Compound, Case, Theory, Remark, Zn 1s XPS binding energy shift (initial-state approximation) referenced to the mean of all Zn sites in the defect-free film [eV], Initial-state Zn 1s core-level binding energy shift relative to the same atom in the defect-free structure [eV]
InGaZnO4 with an amorphous structure, "Zn atom (bonded to 4 O; 2.58 Å from the defect) at interstitial H (charge +1; as a hydroxyl; nearest metals Ga at 2.3 Å, Ga at 2.4 Å, Zn at 2.6 Å, Zn at 2.6 Å and Ga at 2.9 Å)", r²SCAN, "not checked against measurements; a learned potential made the glass; without the cell's charged background, about 0.2 eV higher per unit of positive charge; with the core hole its sign may differ", 0.54, 0.17